First-principles data

compound	space group	functional	E_f [eV per atom]
K2PaMoO6	I4/mmm, #139	r2SCAN	-2.74